Calculated properties

r²SCAN with spin–orbit coupling gives Mg4ZnO4(OH)2 (P-3m1) a spin-orbit-induced spin splitting in the valence band of 0.00 meV, a spin-splitting parameter α of the valence band of 0.00 eV Å, a spin-splitting energy ΔE (CB) of 0.00 meV and a conduction-band spin-splitting coefficient α of 0.00 eV Å.
DFT-r2SCAN gives the La-Fe-Ga compound LaFeGa6 (P4/mmm) a maximum integrated spin magnetization within an atomic sphere of 2.31 μ_B.
r²SCAN+rVV10 predicts that C4H4CuN4O6 (Pmna) has a net magnetization of 0.0 μB per atom.
r²SCAN+rVV10 predicts that Na2PuSbSe4 (P2/m) has a spontaneous magnetization of 0.28 T.